Computed values

The neutral point defect V_Co (11-fold site) in Co2PtCu4Al3 [P3m1] (supercell size: 30 atoms) was studied in DFT-r2SCAN, where its mean radial shift ⟨Δr⟩ of the defect's first neighbours (negative if inward) equals -0.025 angstrom and its largest displacement magnitude among host-lattice atoms equals 0.201 angstrom.